First-principles data

DD-PBE0 on HSE06 geometries run on rutile GeO2 [P42/mnm], Zn on Ge's site, charge +1, spin 3/2, about C2h symmetry finished: net spin on all the Ge atoms = -0.06 electrons, net spin on all the O atoms = 2.89 electrons, net spin on all the Zn atoms = 0.17 electrons